Computed values

We ran MACE-MPA-0 (machine-learned potential) on Bi2InS4I in C2/m, monoclinic and found that its lowest optical phonon frequency at Γ (imaginary shown as negative) is 35.46 cm-1.
When W5Mo in C2/m, monoclinic is calculated with DFT-r2SCAN, the cell parameter a is 10.00 Å, the b-axis lattice constant is 3.167 Å, the unit-cell parameter c is 6.336 Å, the theoretical density is 17.70 g/cm3, the ⟨dNN⟩ is 2.740 Å and the ∠(a, c) of the conventional cell is 108.5 degrees.
When RuPtRh4Co2Al8 in P2/m, monoclinic is calculated with DFT-PBEsol (remark: doubtful: a label or description may not fit the structure that was computed), the E_mix (ref. RuRh2CoAl4 and PtRh2CoAl4, both R-3m) is -6.893 meV atom⁻¹.
When Sc6BiSe3 in P21/m, monoclinic is calculated with DFT-PBEsol, the closest atom–atom distance is 2.571 Å.
When a (11-20)-oriented slab of BaSrCuGe (film thickness ~9 Å, plane indexed on the ordered lattice) is calculated with optB88-vdW, the vacuum work function is 2.9 eV.
We ran r2SCAN+D3(BJ) on a mercury-for-aluminum substitution (Hg_{Al}) in AuAlS2 in Ibam, orthorhombic (1/8 substitution) and found that its cell parameter a is 6.387 Å, its b-axis lattice constant is 8.894 Å, its unit-cell parameter c is 5.991 Å, its average of the 4 shortest interatomic distances from the doping site is 2.553 Å and its relative change in volume per atom is 0.190 %.
When As substituting for Se (site 2 of 3) in La3CuSiSe7 in P63 (1 in 14) is calculated with SevenNet-0 (machine-learned potential), the substitution energy E_sub is 1.7 eV.
We ran DFT-PBEsol on Sc4BiTe3 in Pmm2, orthorhombic and found that its average volume per atom is 25 Å³/atom.
When a neutral hydrogen interstitial (H_{i}) in GaB4P5 in R3m, rhombohedral (vs. pure elements, 30 atoms/cell) is calculated with DFT-HSE06 (remark: doubtful: it includes the strain energy of another functional's geometry), the formation energy is 2.0 eV.
When a titanium-for-vanadium substitution (Ti_{V}) (13-fold site) in V3Pd2 in I4/mmm, tetragonal (1/15 substitution) is calculated with r2SCAN-L (remark: doubtful: it includes the strain energy of another functional's geometry), the substitution energy E_sub is -0.4 eV.
We ran SevenNet-0 (machine-learned potential) on the (10-10) face of Y3NiZn2Al3 in P-62m, hexagonal (thickness t = 12.0 Å) and found that its surface formation energy is 1.0 J m-2.
We ran rVV10 on ZrPtSSe3 in Cm and found that its bulk modulus K is 37 GPa.